| formula | symmetry | system | theory | remark | result |
|---|---|---|---|---|---|
| WMoRuCo5 | C2 | -2.4% strain along [010], no Poisson relaxation | DFT (r2SCAN) | - | density of states within about 0.4 eV of the Fermi level 0.824 states/eV per atom; uniaxial stress, positive in tension -13.67 GPa |
| Cu3Ag3Sn2Sb2 | Pm | - | DFT (r2SCAN) | doubtful | density of states within about 0.2 eV of the Fermi level 0.387 states/eV per atom |
| MnSi2 | P4/mmm | - | DFT (PBEsol) | - | lowest optical phonon at the zone centre (negative if imaginary) 211.5 cm⁻¹ |
| AgAlGeSe4 | I-4 | - | PET-OMAD-S (machine-learned potential) | - | bulk modulus 35 GPa |